the reaction Rh(C2H4)2(acac)* → Rh(C2H4)2* + acac* on Rh(111) precovered with 1.3 acac per nm², 1.57 nm² cell, acac: acetylacetonate
functional: RPBE//rev-vdW-DF2
remark: any barrier to entering the layer is left out
apparent activation energy relative to the gas-phase reactant: 1.60 eV

elementary step Zn(C₂H₅)₂* → Zn(C₂H₅)* + C₂H₅* on the Mo(110) surface precovered by acetylacetonate (2.3 per nm²), 1.75 nm² cell, acac: acetylacetonate
functional: RPBE//rev-vdW-DF2
remark: the layer has a lower arrangement that the search missed
apparent activation energy relative to the gas-phase reactant: 0.85 eV